With vdW-DF2, we obtain for C15 Fe2Lu a mean atomic volume of 16.1 A^3/atom. Calculations on rock-salt LiH with revPBE yield a NAC-corrected ω_max at Γ of 1066 cm⁻¹ and a Γ-point LO phonon wavenumber of 1066 cm⁻¹. As measured, LiH (Fm-3m) has a zone-centre LO phonon of 1109 cm⁻¹ (7Li isotope, infrared reflectivity).